Calculated properties

PBE0-D3(BJ) gives the gas-phase reaction MnCp(CO)2(NH3) → MnCp(CO)(NH3) + CO a Mn-C bond length to the leaving ligand in the reactant of 1.762 Å, a total bond order to the leaving ligand (Wiberg-Mayer analysis) of 1.13, a relaxed force constant of the cleaved bond, before cleavage of 339 N/m, a QTAIM charge of the leaving ligand in the reactant of -0.35 e and an electronic bond dissociation energy without fragment relaxation of 211 kJ/mol.